When monoclinic NaAgF2 [P21/m] is calculated with evGW@r2SCAN, the calculated E_gap is 4.23 eV.